{"formula": "tetragonal Pd4Ag3Te", "sg": "I4/mmm", "case": "neutral V_Ag (14-fold site), 32-atom cell", "xc": "DFT (r2SCAN)", "mean outward relaxation of the nearest neighbours around the defect [Å]": -0.056, "maximum atomic displacement in the host lattice [Å]": 0.179}